CH2NH2* dissociation into CH2* and NH2* on Ni(111) by r2SCAN+rVV10//rev-vdW-DF2 (remark: not checked against measurements) => reaction energy (each species adsorbed separately) -0.25 eV
AlN (wurtzite), Ca content 25% and Ge content 25% of cation sites, stress-free, one quasi-random Al24Ca12Ge12N48 cell by r2SCAN+rVV10 (remark: not checked against measurements) => lattice constant a 3.279 Å, lattice constant c 5.185 Å
bare TiN(100) surface, Cl atom (bonded to Ti, and to Ti of the surface; one of 4 alike) of intact adsorbed TiCl4, coverage 0.86 per nm² by RPBE ΔSCF on r2SCAN+rVV10 geometries (remark: not checked against measurements) => core-level Cl 2p3/2 binding-energy shift (relative to Cl bonded to Ti in gaseous TiCl4, after adding the adsorbate-free surface's work function) -4.16 eV
gas-phase dissociative electron attachment e⁻ + SiMe(NC4H8) → SiMe + NC4H8⁻, ligand: pyrrolidino by CCSD(T)//ωB97X-D3(BJ) (remark: not checked against measurements) => thermochemical threshold energy at 0 K 3.43 eV
nickel monoaluminide (space group Pm-3m, cubic), chlorine trapped by the aluminum vacancy, Cl next to 8 Ni and 5 Al by r2SCAN meta-GGA => shortest Cl-Ni distance 2.37 Å, shortest Cl-Al distance 2.54 Å, distance of Cl from the nearest ideal Al site (a vacated one) 0.43 Å
non-crystalline InGaZnO4 formed by cooling at 3 kelvin per picosecond, O atom (bonded to 2 In and 2 Zn; 3.17 Å from the defect) at interstitial H (charge +1; as a hydroxyl; nearest metals Zn at 2.4 Å, Zn at 2.4 Å, In at 2.6 Å, Zn at 2.7 Å and In at 2.9 Å) by LAK on r2SCAN geometries (remark: such values missed their lab check; a learned potential made the glass) => quadrupole coupling C_Q of ¹⁷O 2.71 MHz
hydrogenated a-SiCN containing 39 atom % H (Si36N22C28H54 supercell), reaction Si-C + CH3OH → Si-OCH3 + H-C of one molecule with one Si-C bond, at one 1.89 Å bond picked as typical, with the attacked Si bonded to 3 N and 1 C, and the leaving C to 2 H and 2 Si at angles of 107°, 110° and 115° to the bond, with the molecule beside it, before it reacts by r2SCAN+rVV10 (remark: the glass is a bond-switching model) => Bader charge of the attacked Si 3.00 e, Bader charge of the leaving C -1.45 e, Bader charge of the molecule's O -1.19 e, Bader charge of the transferred H 0.61 e
H-covered 4H-SiC(0001), band of the bend of SiH bonded to three C (2 modes per cell) at the reacting site before the step SiH3(g) + H* → SiH4(g) (at a surface Si atom), 1.0 nm² cell by rev-vdW-DF2 (remark: less sure, as it couples to atoms that were held) => harmonic wavenumber (intensity-weighted mean) 760 cm-1
cleavage of the Co(CO)(NO)–PH3 bond in gas-phase Co(CO)(NO)(PH3) by B2GP-PLYP-D3(BJ)//ωB97X-D3(BJ) (remark: not checked against measurements) => bond dissociation energy at 0 K 1.27 eV
amorphous SiO2 dried to 1.4 free OH per nm², with strained Si atoms exposed, reaction SiH4 → SiH3* + H*, 1.45 nm² cell by ωB97M-V//r2SCAN+rVV10 (remark: r2SCAN+rVV10 missed its lab check on barriers; one patch of a glass that a learned potential made; the slab has a lower form) => activation barrier (from the adsorbed state) 0.45 eV, transition-state energy (relative to the separated reactants) 0.11 eV
the gas-phase reaction Zn(CH2Ph)Cl → ZnCl + CH2Ph by PBE0-D3(BJ) (remark: the same calculation in ωB97M-V missed its lab check) => bond dissociation enthalpy at 298 K 242.6 kJ/mol, reaction entropy at 298 K and 1 bar 158 J/(mol K)
aqueous conversion of [Fe(NH3)3(OH)(H2O)2]²⁺ (octahedral, sextet) to [Fe(NH3)3(OH)(H2O)]²⁺ (trigonal bipyramidal, sextet), balanced by liquid water by r2SCAN-D4/SMD//B3LYP-D4 with no outer waters (remark: not checked against measurements) => standard Gibbs energy change at 25 °C 15.3 kJ/mol
reaction WOCl4(C2H4)(g) + e⁻ → WOCl3(C2H4)⁻(g) + Cl(g) by PBE0-D3(BJ)//ωB97X-D3(BJ) (remark: not checked against measurements) => thermochemical threshold energy at 0 K -0.63 eV
the reactant complex of the gas-phase reaction MoO2Br2 + SiH(NH2)3 → MoH(O)(OSi(NH2)3)Br2, singlet; second reactant: a molecular model of a hydride on nitride; surface modeled: silicon nitride by r2SCAN-D4//ωB97X-D3(BJ) (remark: not checked against measurements) => enthalpy at 298 K relative to the separated reactants -63.0 kJ/mol
molybdenum (space group Im-3m, cubic), substitutional Re on the Mo site at the 1/2⟨111⟩ screw dislocation, Burgers vector 1/2⟨111⟩, line along ⟨111⟩, one defect per 8.1 Å of line by DFT (PBEsol) => distance from Re to its nearest atom (in the bulk) 2.7 Å, Löwdin charge of Re (in the bulk) 0.18 e
Fe(C7H3NO4)(H2O)3⁺ (aq), distorted octahedral, sextet, ligand bound by 2 carboxyl O and 1 ring N; ligand, in any protonation state: dipicolinate by ωB97M-V/SMD//B3LYP-D4 with no outer waters => Wiberg bond order from Fe to the ligand's carboxyl O 0.36, Wiberg bond order from Fe to the ligand's ring N 0.28, lowest Wiberg bond order from Fe to water 0.22, highest Wiberg bond order from Fe to water 0.23
amorphous In-Ga mixed oxide with a molar In-to-Ga ratio of 1:2, O atom (bonded to 2 In and 1 Ga; 2.84 Å from the defect) at an O vacancy (charge +2; the missing O was bonded to 2 In and 1 Ga; nearest metals Ga at 2.1 Å, In at 2.4 Å, In at 2.7 Å, Ga at 3.0 Å and Ga at 3.4 Å) by LAK on r2SCAN geometries (remark: such values missed their lab check; a learned potential made the glass) => quadrupole coupling C_Q of ¹⁷O 4.97 MHz
WCl5 adsorbed on Si0.5Ge0.5(100)-(2×1), with one H on each dimer atom, coverage 0.82 per nm², intact by HSE06-D3//r2SCAN+rVV10 (remark: not checked against measurements; one random arrangement of the alloy) => adsorption energy (negative if bound) -1.17 eV
aminated monoclinic HfO2(001), with 3.8 bridging NH2 and 3.8 bridging OH per nm², surface O atom (bonded to H and 2 Hf, and to Hf of the adsorbate; donating an H bond to O; 0.9 Å below the adsorbate-free surface's top heavy atom) beside the adsorbed product of the step N-H* + Hf(NMe2)4 → N-Hf(NMe2)3* + HNMe2, coverage 0.95 per nm² by r2SCAN+rVV10 (remark: the surface is metastable, as it has a lower form; the product may have lower forms) => bond length O-H 0.98 Å, shortest bond length O-Hf 2.19 Å, longest bond length O-Hf 2.20 Å, bond length O-Hf (to the adsorbate) 2.50 Å, hydrogen-bond length from H to its acceptor (donated to O) 1.79 Å
CHCO adsorbed on the Ru(10-15) surface by r2SCAN+rVV10//rev-vdW-DF2 (remark: the same calculation in rev-vdW-DF2 missed its lab check) => formation energy (against CH4(g), H2O(g) and H2(g)) 1.94 eV
wz-AlN with a cation-site Nd concentration of 8.33%, stress-free, one quasi-random Al44Nd4N48 cell, lowest unconstrained path found for polarization reversal in 48 formula units by r2SCAN+rVV10 (remark: 4f levels left out) => volume per cation site (at the transition state) 22.60 Å³, c/a ratio (at the transition state) 1.632, calculated band gap (at the transition state) 3.57 eV
bare (010) surface of NiSi (space group Pnma, b < a and b < c), surface Ni atom (bonded to 6 Si, and to Mo of the adsorbate; 1.3 Å below the adsorbate-free surface's top heavy atom) beside intact adsorbed MoO2Cl2, coverage 0.89 per nm² by r2SCAN ΔSCF on r2SCAN+rVV10 geometries (remark: its lab check passed, but had no case like this; the thin slab distorts; the surface is metastable, as it has a lower form) => core-level Ni 2p3/2 binding-energy shift (relative to the substrate's own line) -0.20 eV, initial-state part of the Ni 2p3/2 shift (relative to the substrate's own line) -0.20 eV, final-state (screening) part of the Ni 2p3/2 shift (relative to the substrate's own line) 0.00 eV
regular Zn-O bond near the a-HfO2/a-In3GaZn2O8 interface, 0.9 Å into the amorphous HfO2 from interface 1, total charge 0, reaction: Zn-O + H2 → Zn-H + H-O by r2SCAN + transition-state theory with a kT/h prefactor (remark: one path at one site in one model; the bonds that change differ from those named; not checked against measurements) => log10 of the zero-point-corrected forward rate per second (at 125 °C) 0.7, log10 of the zero-point-corrected forward rate per second (at 400 °C) 5.9, log10 of the zero-point-corrected reverse rate per second (at 125 °C) 4.2, log10 of the zero-point-corrected reverse rate per second (at 400 °C) 8.0
gas-phase dissociative ionization e⁻ + HfCl3(StBu) → HfCl2(StBu) + Cl⁺ + 2 e⁻ by B2GP-PLYP-D3(BJ)//ωB97X-D3(BJ) (remark: not checked against measurements) => thermochemical threshold energy at 0 K 18.24 eV
BH3 adsorbed on the Ir(111) surface by rev-vdW-DF2 (remark: this method missed its lab check on binding energies) => harmonic free energy of adsorption at 10 Pa (200 °C) -1.65 eV, harmonic free energy of adsorption at 10 Pa (300 °C) -1.40 eV, harmonic free energy of adsorption at 10 Pa (400 °C) -1.15 eV
amorphous In-Ga-Zn-O (In:Ga:Zn = 1:2:1), O atom (bonded to 3 In and 1 Zn; 2.97 Å from the defect) at interstitial H (charge +1; as a hydroxyl; nearest metals Zn at 2.4 Å, Ga at 2.4 Å, In at 2.4 Å, Ga at 2.8 Å and In at 2.8 Å) by LAK on r2SCAN geometries (remark: such values missed their lab check; a learned potential made the glass) => quadrupole coupling C_Q of ¹⁷O -2.29 MHz
the Si vacancy on Mo/Si-terminated A15 Mo3Si(211), ideal cut, lowest-energy termination by r2SCAN meta-GGA (remark: this method missed its lab check on pure metals' adatoms; a lower path may exist; this ideal face wouldn't be stable in equilibrium) => migration barrier (across [01-1]) 2.04 eV, activation energy of diffusion, formation plus migration (across [01-1], stoichiometric crystal at 300 °C) 4.40 eV
structural model 2 of SiO2 on (001)-oriented Si, Si atom (bonded to 3 O at 1.61 to 1.63 Å; 0.0 Å from the defect's centre; 2.6 Å into the amorphous SiO2 from the interface) at a Si dangling bond (backed by three O) (charge 0; spin moment 1 μB; 2.6 Å into the amorphous SiO2 from the interface) in a stack by HSE06 hybrid DFT (remark: one small model of the interface) => intrinsic-atomic-orbital (IAO) charge of Si (ground state) 1.39 e
aqueous [Ga(C7H5O2)(H2O)5]²⁺ ion, octahedral, singlet, ligand bound by 1 carboxyl O; ligand, in any protonation state: benzoate by B3LYP-D4/C-PCM with no outer waters => bond length from Ga to the ligand's carboxyl O 1.923 Å, shortest bond length from Ga to water 1.979 Å, longest bond length from Ga to water 2.031 Å
t-Hf0.5Zr0.5O2:Ba (P42/nmc) with 9.38% Ba on the cation sublattice and 4.69% charge-compensating V_O on the O sublattice, stress-free, one quasi-random Zr15Hf14Ba3O61 cell by DFT (PBEsol) (remark: not checked against measurements; the tetragonal cell is distorted, and is tetragonal only on average) => shortest edge of the pseudocubic cell 5.151 Å, middle edge of the pseudocubic cell 5.153 Å, longest edge of the pseudocubic cell 5.155 Å
SiH(CH3)2 adsorbed on Co(0001) by rev-vdW-DF2 => net Bader charge on the adsorbate 0.11 e, work function change on adsorption (one adsorbate per 0.85 nm²) -0.66 eV, highest harmonic wavenumber of the adsorbate 3001 cm-1
YCoAl2 (space group Cmcm, orthorhombic), r2SCAN structure, axes a < c < b by PBEsol + Boltzmann transport with a constant mean free path (remark: not checked against measurements) => transverse orbital magnetoresistance Δρ/ρ (averaged over three axes, with field times mean free path at 100 T nm) 1.7 %, transverse orbital magnetoresistance Δρ/ρ (averaged over three axes, with field times mean free path at 1000 T nm) 38 %, longitudinal orbital magnetoresistance Δρ/ρ (averaged over three axes, with field times mean free path at 100 T nm) 0.58 %, longitudinal orbital magnetoresistance Δρ/ρ (averaged over three axes, with field times mean free path at 1000 T nm) 14 %